DFT results

When Hg6S2TeSe3 in P1 is calculated with HSE06, the ΔH_f is -0.3 eV per atom.
When RhBaSi3 in Fmm2 is calculated with HSE06, the cell volume per atom is 19 Å³/atom.
We ran r2SCAN on InCuSSe in I212121 ([001] axis strained uniaxially by -2.25%) and found that its lattice constant a is 5.704 Å, its lattice parameter b is 5.712 Å, its cell parameter along the c axis is 11.16 Å, its theoretical density is 5.288 g/cm^3, its mean nearest-neighbour distance is 2.383 Å and its smallest first-neighbour distance of indium is 2.514 Å.
When Sr2CN2F2 in P-3m1 ([1-100] axis strained uniaxially by +0.5%) is calculated with PBEsol, the cell volume per atom is 17 Å³/atom.